Simulation summary

MACE-MPA-0 (machine-learned potential) gives SrPt2Al9 in No. 191 a volume of 19.3 Å³/atom.